compound & symmetry & method & mean distance from the Li site to its 12 nearest neighbours [Å] \\
\hline
Ba$_2$LiMgAu$_4$Zn$_4$ & C2/m, #12 & r2SCAN & 2.933 \\
Ta$_2$Li & P2$_1$/m, #11 & r2SCAN & 3.034 \\